DFT results

Formula, Case, Theory, Interatomic distance R(Nb-C) for the bond cleaved during the reaction [Å], Mayer bond order of the reaction's scissile Nb–C bond, Interatomic distance R(H-Si) for the bond cleaved during the reaction [Å], Mayer bond order of the reaction's scissile H–Si bond, Nb-Si internuclear distance for the bond formed in going from reactants to products [Å], Bond order (Mayer) of the Nb–Si bond formed on going from reactants to products
product complex of the gas-phase silylation NbH3Cp2 + SiH4 → NbH3(SiH3)Cp + CpH, singlet spin state, ωB97X-D3(BJ), 2.29, 2.45, 2.98, 0.00, 2.69, 0.46